Sr2NiSbO6 (I4/m), double counting: following, kelvin: 600 by PBEsol+DMFT at 600 K -> magnetic-ion share of the DOS at whichever edge of that gap has the smaller share 0.0 %
iron dibromide (C2/m, no. 12), double counting: following, kelvin: 600 by PBEsol+DMFT at 600 K -> magnetic-ion share of the DOS at whichever edge of that gap has the smaller share 87 %